Q: What does PBEsol at r2SCAN's lattice give for a carbon interstitial (Cᵢ) in 3C-SiC (3C polytype, charge +2, D2d symmetry, local vibrational mode: the 2nd highest of 2, an asymmetric Si-C-Si stretch, degenerate, in a phonon gap) (remark: its lab check passed, but had no case like this)?
A: The harmonic wavenumber is 705 cm-1.

Task: estimate the r2SCAN result for a boron–oxygen defect pair (B_Ga–O_N) in wurtzite GaN (P6₃mc) (charge +1, Cs symmetry, local vibrational mode: the 9th highest of 10, in a phonon gap) (remark: its lab check passed, but had no case like this).
Answer: harmonic wavenumber 414 cm-1 and harmonic wavenumber (¹⁰B in place of ¹¹B at the defect's B) 418 cm-1